DFT results

crystal, symmetry, theory, remark, formation energy [eV atom⁻¹]
HfZrCl4Br4, P2, r2SCAN, doubtful: it includes the strain energy of another functional's geometry, -1.93